Formula	Symmetry	Method	Remark	Mixing enthalpy with respect to Pm-3m MgSc and Pm-3m NiSc [meV atom⁻¹]
MgNiSc2	P4/mmm	PET-OMAD-S (machine-learned potential)	doubtful: the cell and its end members may not have kept one structure	122.8